Calculated properties

compound  case  theory  remark  transition level below conduction band (0/-1) [eV]  transition level below conduction band (-1/-2) [eV]  transition level above valence band (0/-1) [eV]  transition level above valence band (-1/-2) [eV]
interstitial O in amorphous InGaZnO4 (cooled at 3 K/ps)  at a site where it rests at charge 0 as a peroxide ion, with O bonded to Ga at 1.98 Å, In at 2.13 Å, and O bonded to Zn at 2.01 Å, In at 2.23 Å  HISS  a learned potential made the glass; not checked against measurements, and a related check on crystals missed; a single hole may be bound too weakly; one site in one model  1.19  1.46  2.37  2.10